First-principles data

as-grown Ge:Ga (Ga concentration 10^19.45 cm⁻³, growth at 700 °C) was studied in r²SCAN (remark: in holes, at the solubility limit), where its log₁₀ of the upper limit on doping in cm⁻³ equals 20.82.

SiC (polytype 4H, dopant Al, dopant concentration 10^19.3/cm³, growth temp. 2000 °C, anion share 1) was studied in HSE06 defect energies in mass action (remark: in holes, at the solubility limit), where its log₁₀ of the upper limit on doping in cm⁻³ equals 19.03.